Calculated properties

Task: estimate the DFT (r2SCAN) result for Nb7Pd4Pt12Au4 in C2/m, no. 12.
Answer: volumetric mass density 16.22 g/cc, decomposition energy (negative if stable) 9 meV per atom, E_coh per atom 5.90 eV atom⁻¹ and DOS(E_F) 0.47 per eV per atom

Task: estimate the DFT (r2SCAN) result for Ta3Zn in P4/nmm, no. 129.
Answer: volumetric mass density 14.67 g/cc, decomposition energy (negative if stable) 144 meV per atom, E_coh per atom 6.27 eV atom⁻¹ and DOS(E_F) 0.61 per eV per atom

Task: estimate the DFT (r2SCAN) result for TaW in Pm-3m.
Answer: volumetric mass density 18.03 g/cc, decomposition energy (negative if stable) 9 meV per atom, E_coh per atom 8.06 eV atom⁻¹ and DOS(E_F) 0.78 per eV per atom

Q: What does DFT (r2SCAN) give for KBiO2 in C2/c, no. 15?
A: The volumetric mass density is 6.08 g/cc, the decomposition energy (negative if stable) is -42 meV per atom and the E_coh per atom is 3.70 eV atom⁻¹.

Task: estimate the DFT (r2SCAN) result for TaMo3N6 in P63/mcm, no. 193.
Answer: volumetric mass density 8.28 g/cc, decomposition energy (negative if stable) -23 meV per atom, E_coh per atom 6.11 eV atom⁻¹ and DOS(E_F) 0.20 per eV per atom

Task: estimate the DFT (LDA) result for ThCoNiGa2 in P4/nmm, no. 129.
Answer: volumetric mass density 10.29 g/cc, decomposition energy (negative if stable) 6 meV per atom and DOS(E_F) 0.83 per eV per atom

Task: estimate the DFT (r2SCAN) result for Hf3TiWC5 in Cm, no. 8.
Answer: volumetric mass density 11.94 g/cc, E_coh per atom 7.80 eV atom⁻¹ and DOS(E_F) 0.278 per eV per atom

Q: What does DFT (r2SCAN) give for VNi4Pt6Au3 in P4/mmm, no. 123?
A: The volumetric mass density is 16.95 g/cc, the decomposition energy (negative if stable) is 60 meV per atom, the E_coh per atom is 4.99 eV atom⁻¹ and the DOS(E_F) is 0.77 per eV per atom.

Q: What does DFT (PBEsol) give for NaCaPr6Ni16In16 in C2/m, no. 12?
A: The volumetric mass density is 7.77 g/cc, the decomposition energy (negative if stable) is 56 meV per atom and the DOS(E_F) is 0.64 per eV per atom.

Task: estimate the r2SCAN+U result for HfVO3 in R-3.
Answer: volumetric mass density 7.78 g/cc

Task: estimate the DFT (PBEsol) result for AcNiC2 in Amm2.
Answer: volumetric mass density 8.84 g/cc and DOS(E_F) 0.51 per eV per atom

Q: What does DFT (r2SCAN) give for Na2SrGeSb2(PO4)6 in C2/c, no. 15?
A: The volumetric mass density is 3.76 g/cc, the decomposition energy (negative if stable) is 6 meV per atom and the E_coh per atom is 5.08 eV atom⁻¹.